Task: estimate the DFT (PBEsol) result for a nanosheet of TiVSnS6.
Answer: lattice constant a 3.377 Å, b 18.03 Å, mean nearest-neighbour (NN) spacing 2.382 Å and separation of the outermost nuclei along the surface normal 2.942 Å

Q: What does DFT-LDA give for α-SnO (P4/nmm) (remark: doubtful)?
A: The energy relative to the Cmc21 phase is -109.9 meV per atom.

Task: estimate the DFT-LDA result for RhCo3 (P21/m) (-4.5% biaxial strain in the (100) plane).
Answer: magnetization M 1.05 Bohr magnetons per atom

Q: What does SevenNet-l3i5 (machine-learned potential) give for Ti3Co3Ge2Si (P-6)?
A: The bulk modulus B is 156 GPa.